A neutral V$_\text{Pd}$ center in BaCa$_3$Pd [Pm$\bar{3}$m] (supercell size: 40 atoms, reference: pure elements) was studied in r2SCAN meta-GGA, where its E$_{form}$ equals 1.5 eV.

A neutral Sr vacancy (site 1 of 2) in Sr3Ta2TiO9 [P-3m1] (45-atom cell, from the pure elements) was studied in PET-MAD-S 1.6 (machine-learned potential), where its E$_{form}$ equals 1.8 eV.

Within DFT (PBEsol), a neutral In vacancy (site 1 of 5) in In5AlAs3Sb3 [Pm] (24-atom cell, from the pure elements) (remark: doubtful) is found to have an E$_{form}$ of 2.4 eV.

A neutral Y-on-Zn antisite in YScZnIn [F-43m] (32-atom cell, from the pure elements) was studied in PET-OMat-S (machine-learned potential), where its E$_{form}$ equals 1.1 eV.

A neutral La-on-Ag antisite in La2AgSi [P21/m] (32-atom cell, from the pure elements) was studied in TM (remark: doubtful: it includes the strain energy of another functional's geometry), where its E$_{form}$ equals 0.4 eV.

Within r2SCAN meta-GGA, a neutral In$_\text{Ti}$ center in TiIn$_3$ [I4/mmm] (36-atom simulation cell, Ti-rich chemical potentials) is found to have an E$_{form}$ of 1.9 eV.

A neutral V$_\text{Ge}$ center (site 1 of 2) in SnGe$_2$Te$_3$ [P3m1] (supercell size: 24 atoms, reference: pure elements) was studied in mBEEF (remark: doubtful: it includes the strain energy of another functional's geometry), where its E$_{form}$ equals 0.1 eV.

A neutral V$_\text{Al}$ center (site 1 of 2) in Ga$_3$Al$_4$P$_7$ [R3] (supercell size: 28 atoms, reference: pure elements) was studied in SCAN+rVV10 (remark: doubtful: it includes the strain energy of another functional's geometry), where its E$_{form}$ equals 5.3 eV.

A neutral Ni$_\text{Ag}$ center in CoNi$_2$AgAl$_4$ [P4/mmm] (supercell size: 32 atoms, reference: pure elements) was studied in r2SCAN meta-GGA, where its E$_{form}$ equals -1.3 eV.

Within DFT-LDA, a neutral V$_\text{Si}$ center (site 3 of 4) in Ge$_7$Si$_4$C [Cm] (supercell size: 36 atoms, reference: pure elements) (remark: doubtful: it includes the strain energy of another functional's geometry) is found to have an E$_{form}$ of 2.2 eV.

Within HSE06 hybrid DFT, a neutral Ga$_\text{Sn}$ center (site 2 of 3) in Sr$_2$Mg$_3$GaSn$_4$ [P$\bar{4}$m2] (supercell size: 30 atoms, reference: pure elements) (remark: doubtful: it includes the strain energy of another functional's geometry) is found to have an E$_{form}$ of 0.2 eV.

A neutral B$_\text{i}$ center in NpAl$_3$ [Pm$\bar{3}$m] (32-atom simulation cell, Al-rich chemical potentials) was studied in DFT (PBEsol) (remark: not the ground state), where its E$_{form}$ equals 0.7 eV.

A neutral V$_\text{La}$ center in NaLaSe$_2$ [R$\bar{3}$m] (supercell size: 52 atoms, reference: pure elements) was studied in TM (remark: doubtful: it includes the strain energy of another functional's geometry), where its E$_{form}$ equals 9.2 eV.

Within HSE06 hybrid DFT, a neutral Sr$_\text{K}$ center (site 1 of 2) in K$_2$SrSnCl$_6$ [R3] (supercell size: 30 atoms, reference: pure elements) (remark: doubtful: it includes the strain energy of another functional's geometry) is found to have an E$_{form}$ of -0.5 eV.

Within DFT (PBEsol), a neutral V$_\text{Lu}$ center (8-fold site) in Lu$_5$Rh$_3$ [P6$_3$/mcm] (32-atom simulation cell, Rh-rich chemical potentials) is found to have an E$_{form}$ of 0.6 eV.

Within r2SCAN meta-GGA, the neutral vanadium self-interstitial in Ta$_2$VO$_6$ [P$\bar{3}$1m] (supercell size: 27 atoms, reference: pure elements) is found to have an E$_{form}$ of 0.4 eV.

Within DFT (PBEsol), a neutral O$_\text{i}$ center in CdFe$_2$O$_4$ [I4$_1$/amd] (supercell size: 28 atoms, reference: pure elements) is found to have an E$_{form}$ of 1.3 eV.

Within DFT (PBEsol), a neutral Al$_\text{Rh}$ center in TaRh$_2$Al [I4/mmm] (supercell size: 32 atoms, reference: pure elements) is found to have an E$_{form}$ of 1.8 eV.

A neutral Hf$_\text{Ta}$ center in HfZrTaSi$_6$ [P2] (supercell size: 36 atoms, reference: pure elements) was studied in r2SCAN meta-GGA, where its E$_{form}$ equals 0.1 eV.

Within r2SCAN meta-GGA, a neutral H$_\text{i}$ center in Ti$_4$Pt$_3$ [R$\bar{3}$] (28-atom simulation cell, Ti-rich chemical potentials) is found to have an E$_{form}$ of 0.3 eV.

A neutral V$_\text{Al}$ center (site 3 of 3) in In$_2$Al$_5$Sb$_7$ [I$\bar{4}$m2] (supercell size: 28 atoms, reference: pure elements) was studied in PBEsol+D3(BJ) (remark: doubtful: it includes the strain energy of another functional's geometry), where its E$_{form}$ equals 2.4 eV.

Within r2SCAN meta-GGA, a neutral V$_\text{Ti}$ center (site 1 of 2) in TiTaC [R3m] (supercell size: 24 atoms, reference: pure elements) is found to have an E$_{form}$ of 4.2 eV.

A neutral V$_\text{W}$ center in a sheet of WMoSeTe$_3$ (supercell size: 36 atoms, reference: pure elements) was studied in rMS-RPBEl (remark: doubtful: it includes the strain energy of another functional's geometry), where its E$_{form}$ equals 3.8 eV.

Within PET-MAD-S 1.6 (machine-learned potential), a neutral Pd-on-Ge antisite (next to 4 Pd and 5 Pt) in PdPt3Ge2 [Pmc21] (24-atom cell, from the pure elements) (remark: doubtful: it relaxed to a cell whose proportions differ from the given one's by over 8%) is found to have an E$_{form}$ of 1.6 eV.

Within DFT (PBEsol), a neutral Al$_\text{i}$ center in Ga$_4$Al$_3$As$_7$ [Imm2] (supercell size: 28 atoms, reference: pure elements) is found to have an E$_{form}$ of 2.9 eV.

A neutral Te vacancy in Ag2HgSnS3Te [Cm] (32-atom cell, from the pure elements) was studied in OFR2 (remark: doubtful: it includes the strain energy of another functional's geometry), where its E$_{form}$ equals 1.0 eV.

A neutral V$_\text{O}$ center (next to 3 Pt) in a sheet of SnPt$_2$O$_6$ (supercell size: 27 atoms, reference: pure elements) was studied in SevenNet-0 (machine-learned potential), where its E$_{form}$ equals 2.1 eV.

Within r2SCAN+rVV10, a neutral V$_\text{Cu}$ center in CuGaCl$_2$I$_2$ [P1] (supercell size: 36 atoms, reference: pure elements) (remark: doubtful: it includes the strain energy of another functional's geometry) is found to have an E$_{form}$ of 0.5 eV.

Within r2SCAN meta-GGA, a neutral He interstitial in La2Zn5Al3 [P-4m2] (30-atom cell, from the pure elements) is found to have an E$_{form}$ of 1.8 eV.

A neutral O$_\text{i}$ center in BaAg$_2$Al$_2$ [P4/nmm] (supercell size: 30 atoms, reference: pure elements) was studied in vdW-DF-C09 (remark: doubtful: it includes the strain energy of another functional's geometry), where its E$_{form}$ equals -4.1 eV.

A neutral V$_\text{Ta}$ center (next to 1 Al and 13 Ta) in Ta$_8$Al [I4/mmm] (27-atom simulation cell, Al-rich chemical potentials) was studied in PET-OMAD-S (machine-learned potential), where its E$_{form}$ equals 2.9 eV.

Within HSE06 hybrid DFT, a neutral V$_\text{Ti}$ center (next to 1 C and 3 N) in Ti$_8$C$_2$N$_3$ [C2/m] (supercell size: 26 atoms, reference: pure elements) (remark: doubtful: it includes the strain energy of another functional's geometry) is found to have an E$_{form}$ of 4.1 eV.